[ωB97M-V//ωB97X-D3(BJ)] gaseous P(NH2)(OtBu)2, name: aminobis(tert-butoxy)phosphine: O 2p character of the vertically ionized orbital = 34 %, P 3p character of the vertically ionized orbital = 31 %, P 3s character of the vertically ionized orbital = 16 %, C 2p character of the vertically ionized orbital = 7 %, RMS radius of the orbital vacated by vertical ionization = 1.8 Å